Computed values

| formula | space group | system | method | remark | result |
|---|---|---|---|---|---|
| perovskite KNiF3 | Pm-3m, No. 221 | Bi on the Ni site (Bi_{Ni}), site fraction 1/6 | SCAN | doubtful: the moment doesn't fit the electron count, so bands are partly filled on this k-mesh | total spin moment m_s of the cell 1.389 μB; maximum spin magnetic moment on a single atom 1.655 μB |
| CuCr2S4 | I41/amd | neutral Cu-on-Cr antisite, 28-atom cell | DFT-r2SCAN | - | average DOS within approximately ±0.4 eV of the Fermi level 0.377 states/eV per atom; spin polarization near E_F 43.82 %; total spin moment m_s of the cell 15.99 μB; maximum spin magnetic moment on a single atom 2.593 μB |
| In1 Sc2(10-10) surface | P63/mmc, No. 194 | 4.3 Å slab | DFT-PBEsol | - | surface energy per unit area 1.45 J m⁻² |
| ZrSi2 | Cmcm | Sn substituting for Si (next to 4 Si and 4 Zr), under +1.2% of biaxial strain in the (001) plane, 1 in 20 | DFT-r2SCAN | doubtful: it includes the strain energy of another functional's geometry | substitution energy E_sub 0.53 eV |